Calculated properties

formula	functional	remark	result
molecule of O$_2$ occupying an interstice in an amorphous oxide of In and Zn in the atomic ratio 1:1	HSE06 (relaxed in HSE06)	a learned potential made the glass; not checked against measurements, and a related check on crystals missed	standard deviation of the (0/-2) charge transition level across sites adjacent to voids 0.33 eV; standard deviation of the (-1/-2) charge transition level across sites adjacent to voids 0.30 eV
molecule of O$_2$ occupying an interstice in an amorphous oxide of In and Zn in the atomic ratio 1:5	HISS	a learned potential made the glass; not checked against measurements, and a related check on crystals missed; the sites that gave a value needn't be typical	standard deviation of the (0/-2) charge transition level across sites adjacent to voids 0.32 eV; standard deviation of the (0/-1) charge transition level across sites adjacent to voids 0.37 eV
an interstitial O2 molecule in amorphous In-Ga-Zn oxide (In:Ga:Zn = 1:1:2)	HISS	a learned potential made the glass; not checked against measurements, and a related check on crystals missed	standard deviation of the (0/-2) charge transition level across sites adjacent to voids 0.27 eV; standard deviation of the (0/-1) charge transition level across sites adjacent to voids 0.25 eV; standard deviation of the (-1/-2) charge transition level across sites adjacent to voids 0.48 eV
an interstitial O2 molecule in amorphous In-Ga-Zn oxide (In:Ga:Zn = 1:3:6)	HSE06	a learned potential made the glass; not checked against measurements, and a related check on crystals missed	standard deviation of the (0/-2) charge transition level across sites adjacent to voids 0.30 eV; standard deviation of the (0/-1) charge transition level across sites adjacent to voids 0.32 eV; standard deviation of the (-1/-2) charge transition level across sites adjacent to voids 0.39 eV
interstitial molecular O$_2$ in amorphous In-Ga-Zn-O with In:Ga:Zn of 2:1:1	HISS	a learned potential made the glass; not checked against measurements, and a related check on crystals missed	standard deviation of the (0/-2) charge transition level across sites adjacent to voids 0.33 eV; standard deviation of the (0/-1) charge transition level across sites adjacent to voids 0.36 eV; standard deviation of the (-1/-2) charge transition level across sites adjacent to voids 0.44 eV